First-principles data

[r2SCAN] rhombohedral Hf2ZrNi9(10-11) (R-3m), no spin: surface energy = 2.5 J/m2